DFT results

Task: estimate the r2SCAN+D3(BJ)-ATM result for the Mg3RhAg2 (10-10) surface in P-3m1 (7.8 Å thin film).
Answer: surface energy per unit area 1.47 J/m²

Task: estimate the BEEF-vdW result for the Rh2Pt3 (110) surface in I4/mmm (7.7 Å thin film) (remark: doubtful: it includes the strain energy of another functional's geometry).
Answer: surface energy per unit area 1.99 J/m²

Task: estimate the DFT (r2SCAN) result for the Hf5In3 (110) surface in P4/mmm (10.9 Å thin film).
Answer: surface energy per unit area 1.63 J/m²

Task: estimate the MACE-MPA-0 (machine-learned potential) result for the (100) surface of W5Mo7 in C2/m (20.0 Å film).
Answer: surface energy per unit area 3.00 J/m²

Task: estimate the DFT-PBEsol result for the (110) surface of Fe8Ni in I4/mmm (11.9 Å film).
Answer: surface energy per unit area 2.89 J/m²

Task: estimate the DFT (r2SCAN) result for the Pd5Ge (110) surface in C2/m (8.9 Å thin film).
Answer: surface energy per unit area 1.43 J/m²

Q: What does DFT-PBEsol give for the PdAuBi6 (11-20) surface in R-3 (3.5 Å thin film)?
A: The surface energy per unit area is 0.55 J/m².

Q: What does hybrid DFT (HSE06) give for the IrIn2 (110) surface in Fm-3m (4.5 Å thin film) (remark: doubtful: it includes the strain energy of another functional's geometry)?
A: The surface energy per unit area is 1.09 J/m².

Task: estimate the vdW-DF-C09 result for the TiMnFeCo (110) surface in F-43m (4.0 Å thin film) (remark: doubtful: it includes the strain energy of another functional's geometry).
Answer: surface energy per unit area 3.06 J/m²

Q: What does DFT (LDA) give for the (0001) surface of UPt3 in P63/mmc (7.4 Å film)?
A: The surface energy per unit area is 1.62 J/m².

Task: estimate the hybrid DFT (HSE06) result for the Y3PdAl3Si2 (10-10) surface in P-62m (5.9 Å thin film) (remark: doubtful: it includes the strain energy of another functional's geometry).
Answer: surface energy per unit area 1.34 J/m²

Task: estimate the vdW-DF-C09 result for the Cs2NiPo2 (010) surface in Immm (12.6 Å thin film) (remark: doubtful: it includes the strain energy of another functional's geometry).
Answer: surface energy per unit area 0.45 J/m²